Relaxed structures from a DFT study of Ga on Al's site next to Li on Al's site in AlN (P63mc)

They can include metastable forms, forms that only their symmetry keeps from distorting, and reference structures, such as a clean host or a free molecule. Many lattices were held, and may come from another functional. Learned potentials proposed many of the starting structures, and made any amorphous part.

A supercell with the defect (78 Al, 1 Ga, 1 Li and 80 N atoms, charge -2), relaxed in r2SCAN:
160
Lattice="-12.4285 0 0 6.2142 -5.3817 9.9579 -1.5536 13.4542 0" pbc="T T T"
Al -12.433 1.795 0.01
Al -9.326 1.795 0.012
Al -3.097 1.788 0.012
Al -10.875 4.485 0.003
Al -1.555 4.49 0.005
Al -12.429 7.187 0.012
Al -9.321 7.176 0.001
Al -6.212 7.18 -0.001
Al -3.109 7.185 0.012
Al -10.878 9.862 0.009
Al -7.767 9.868 0.004
Al -4.653 9.871 0.007
Al -9.321 12.549 0.014
Al -6.205 12.55 0.015
Al -1.559 9.861 0.051
Ga -12.443 12.55 0.073
Al -3.113 12.555 0.052
N -7.748 -0.908 1.908
N -4.68 -0.905 1.909
N -10.771 -0.836 1.949
N -1.665 -0.83 1.873
N -9.312 1.817 1.906
N -6.216 1.791 1.893
N -3.115 1.82 1.908
N 0.001 1.805 1.905
N -10.871 4.484 1.902
N -7.762 4.49 1.889
N -4.669 4.484 1.891
N -1.553 4.491 1.904
N -9.318 7.173 1.901
N -6.217 7.177 1.899
N -3.124 7.155 1.906
N 0.019 7.156 1.906
N -1.553 9.732 1.871
N -10.868 9.86 1.904
N -7.768 9.859 1.903
N -4.666 9.862 1.903
Al -10.874 0.885 2.502
Al -7.774 0.888 2.481
Al -4.654 0.891 2.48
Al -1.554 0.872 2.488
Al -9.315 3.592 2.486
Al -6.215 3.581 2.478
Al -3.11 3.596 2.485
Al -0.001 3.586 2.491
Al -10.872 6.276 2.492
Al -7.765 6.28 2.483
Al -4.666 6.275 2.486
Al -1.553 6.291 2.486
Al -9.326 8.971 2.491
Al -6.207 8.973 2.49
Al -3.084 8.981 2.486
Al -0.023 8.982 2.488
Al -10.888 11.666 2.503
Al -7.766 11.656 2.496
Al -4.636 11.675 2.488
Li -1.562 11.655 2.521
N -9.307 -1.799 4.41
N -6.213 -1.795 4.398
N -3.116 -1.795 4.399
N -7.766 0.897 4.388
N -4.662 0.898 4.388
N -1.557 0.909 4.401
N 1.558 0.914 4.409
N -9.317 3.593 4.387
N -6.215 3.586 4.38
N -3.109 3.595 4.389
N 0 3.592 4.393
N -7.766 6.279 4.382
N -4.666 6.275 4.388
N -1.553 6.279 4.39
N 1.558 6.275 4.391
N -9.319 8.967 4.39
N -6.215 8.968 4.391
N -3.113 8.96 4.396
N 0.008 8.961 4.399
N -0.002 -1.796 4.577
Al -7.769 -0.899 4.983
Al -4.656 -0.899 4.978
Al -1.535 -0.907 4.969
Al 1.536 -0.908 4.965
Al -9.321 1.794 4.978
Al -6.215 1.791 4.973
Al -3.104 1.794 4.974
Al -0.001 1.789 4.98
Al -7.766 4.486 4.975
Al -4.663 4.484 4.974
Al -1.554 4.487 4.977
Al 1.555 4.483 4.978
Al -9.32 7.176 4.977
Al -6.214 7.177 4.979
Al -3.108 7.179 4.974
Al 0.002 7.179 4.978
Al -7.768 9.867 4.978
Al -4.652 9.871 4.975
Al -1.553 9.884 4.971
Al 1.548 9.867 4.982
N -6.216 -3.586 6.872
N -3.105 -3.589 6.878
N 0.001 -3.622 6.902
N 3.109 -3.591 6.885
N -7.761 -0.893 6.886
N -4.666 -0.895 6.882
N -1.579 -0.881 6.9
N 1.58 -0.882 6.899
N -6.214 1.795 6.874
N -3.113 1.801 6.879
N 0 1.798 6.886
N 3.115 1.8 6.879
N -7.766 4.485 6.866
N -4.663 4.481 6.867
N -1.554 4.484 6.879
N 1.555 4.482 6.872
N -9.321 7.174 6.869
N -6.216 7.174 6.874
N -3.108 7.167 6.873
N 0.003 7.167 6.878
Al 0.001 -1.796 7.398
Al -6.214 -1.795 7.473
Al -3.109 -1.793 7.47
Al 3.11 -1.793 7.471
Al -7.767 0.9 7.473
Al -4.662 0.899 7.469
Al -1.558 0.899 7.468
Al 1.56 0.899 7.468
Al -6.216 3.591 7.47
Al -3.111 3.591 7.47
Al 0.003 3.59 7.471
Al 3.111 3.591 7.472
Al -7.771 6.277 7.478
Al -4.662 6.275 7.466
Al -1.553 6.28 7.471
Al 1.558 6.277 7.472
Al -6.214 8.971 7.466
Al -3.108 8.962 7.473
Al 0.002 8.962 7.475
Al 3.109 8.966 7.473
N -4.665 -4.433 9.344
N 0.001 -1.797 9.342
N -4.619 6.249 9.342
N -1.561 -4.492 9.376
N 1.561 -4.491 9.378
N 4.666 -4.48 9.359
N -6.217 -1.785 9.372
N -3.109 -1.79 9.372
N 3.113 -1.795 9.374
N -4.661 0.899 9.368
N -1.552 0.903 9.371
N 1.554 0.901 9.371
N 4.661 0.903 9.373
N -6.208 3.587 9.355
N -3.103 3.584 9.368
N -0.001 3.59 9.369
N 3.098 3.583 9.356
N -7.812 6.252 9.351
N -1.549 6.278 9.368
N 1.547 6.272 9.356
Al 0 -3.589 9.944
Al -1.547 -0.9 9.939
Al 1.549 -0.901 9.941

A supercell with the defect (79 Al, 1 Li and 80 N atoms, charge -2), relaxed in r2SCAN:
160
Lattice="-12.4285 0 0 6.2142 -5.3817 9.9579 -1.5536 13.4542 0" pbc="T T T"
Al -12.429 7.179 0.001
Al -9.319 7.167 0.002
Li -12.429 12.556 0.014
Al -6.214 12.561 0.006
N -7.758 -0.896 1.909
N -4.66 -0.895 1.908
N -1.562 -0.895 1.909
N -9.314 1.802 1.909
N -6.212 1.794 1.9
N -3.109 1.796 1.902
N -0.007 1.803 1.911
N -10.875 4.485 1.902
N -7.761 4.487 1.898
N -4.661 4.484 1.894
N -1.558 4.488 1.902
N -9.318 7.168 1.901
N -6.212 7.175 1.891
N -3.111 7.169 1.898
N 0 7.172 1.903
N -10.871 9.854 1.907
N -7.767 9.865 1.898
N -4.661 9.867 1.898
N -1.557 9.855 1.907
N -10.875 -0.897 2.079
Al -10.874 0.876 2.476
Al -7.774 0.892 2.486
Al -4.661 0.897 2.49
Al -1.547 0.893 2.486
Al -9.319 3.585 2.486
Al -6.214 3.585 2.487
Al -3.107 3.587 2.489
Al -0.001 3.585 2.489
Al -10.875 6.277 2.489
Al -7.763 6.279 2.489
Al -4.663 6.278 2.488
Al -1.555 6.28 2.489
Al -9.324 8.969 2.485
Al -6.213 8.97 2.485
Al -3.104 8.97 2.484
Al 0 8.976 2.486
Al -10.893 11.669 2.476
Al -7.771 11.662 2.488
Al -4.657 11.663 2.488
Al -1.535 11.67 2.476
N -9.296 -1.81 4.408
N -6.208 -1.796 4.39
N -3.113 -1.795 4.39
N -0.026 -1.81 4.408
N -7.765 0.898 4.393
N -4.66 0.897 4.393
N -1.556 0.899 4.395
N 1.554 0.928 4.409
N -9.318 3.597 4.388
N -6.213 3.586 4.383
N -3.108 3.589 4.388
N -0.004 3.598 4.394
N -7.763 6.279 4.382
N -4.663 6.276 4.381
N -1.555 6.28 4.388
N 1.554 6.279 4.388
N -9.316 8.963 4.383
N -6.214 8.966 4.38
N -3.112 8.963 4.382
N 0 8.967 4.393
Al 1.554 -0.898 4.908
Al -7.764 -0.902 4.98
Al -4.661 -0.901 4.984
Al -1.557 -0.902 4.98
Al -9.321 1.801 4.979
Al -6.215 1.795 4.982
Al -3.107 1.795 4.982
Al 0.001 1.799 4.979
Al -7.764 4.489 4.983
Al -4.664 4.487 4.984
Al -1.557 4.489 4.985
Al 1.556 4.488 4.983
Al -9.316 7.174 4.982
Al -6.213 7.176 4.997
Al -3.113 7.175 4.983
Al 0 7.176 4.983
Al -7.766 9.862 4.981
Al -4.662 9.862 4.981
Al -1.56 9.862 4.98
Al 1.56 9.862 4.98
N -6.22 -3.589 6.867
N -3.101 -3.588 6.867
N 0 -3.595 6.881
N 3.107 -3.595 6.882
N -7.762 -0.895 6.882
N -4.66 -0.901 6.884
N -1.558 -0.895 6.882
N 1.554 -0.897 6.851
N -6.212 1.792 6.88
N -3.109 1.794 6.881
N -0.005 1.8 6.883
N 3.112 1.798 6.881
N -7.763 4.479 6.867
N -4.663 4.478 6.867
N -1.557 4.487 6.884
N 1.556 4.487 6.883
N -9.323 7.178 6.867
N -6.213 7.175 6.877
N -3.105 7.178 6.867
N 0 7.172 6.879
Al 0.004 -1.794 7.45
Al 1.555 0.892 7.449
Al -6.214 -1.806 7.48
Al -3.107 -1.806 7.48
Al 3.104 -1.794 7.451
Al -7.766 0.897 7.47
Al -4.661 0.894 7.474
Al -1.555 0.897 7.47
Al -6.214 3.595 7.477
Al -3.117 3.593 7.482
Al 0 3.594 7.473
Al 3.117 3.595 7.48
Al -7.762 6.281 7.52
Al -4.666 6.281 7.52
Al -1.562 6.285 7.482
Al 1.563 6.285 7.481
Al -6.214 8.964 7.52
Al -3.114 8.964 7.476
Al 0 8.966 7.471
Al 3.115 8.964 7.476
N -4.661 -4.352 9.341
N -7.879 6.213 9.34
N -4.549 6.211 9.34
N -1.548 -4.481 9.372
N 1.554 -4.479 9.372
N 4.655 -4.48 9.372
N -6.231 -1.775 9.375
N -3.09 -1.774 9.375
N 0.004 -1.794 9.359
N 3.103 -1.792 9.36
N -4.661 0.891 9.372
N -1.546 0.897 9.368
N 1.551 0.89 9.358
N 4.657 0.898 9.371
N -6.214 3.577 9.371
N -3.097 3.561 9.375
N 0.001 3.591 9.37
N 3.097 3.565 9.374
N -1.534 6.286 9.376
N 1.534 6.287 9.375
Al 1.552 -0.9 9.949
Al 0.003 1.798 9.949
Al -6.191 -3.6 9.956
Al -3.13 -3.6 9.955
Al -0.006 -3.591 9.954
Al 3.113 -3.589 9.955
Al -4.661 -0.909 9.955
Al -1.546 -0.896 9.954
Al 4.656 -0.894 9.956
Al 3.102 1.79 9.954
Al -4.66 4.509 9.954
Al -1.561 4.491 9.953
Al 1.561 4.494 9.953
Al 4.66 4.51 9.954
Al -3.132 7.161 9.955
Al 3.132 7.162 9.955
